DFT results

compound, system, method, remark, E(adsorbed products) − E(separated reactants) [eV], "reaction energy to the fully separated products, referenced to the separated reactants [eV]"
"HfO₂ (amorphous, 6.7 surface F per nm²)", "reaction [C6H7N]* + HfCl4 → [C6H7N]·HfCl4 at a full inhibitor layer of aniline (bound by aniline → aniline*; 3.3 per nm²), surface cell area 1.19 nm²", r2SCAN+rVV10, not checked against measurements; one patch of a glass that a learned potential made; the slab has a lower form, -0.33, 0.85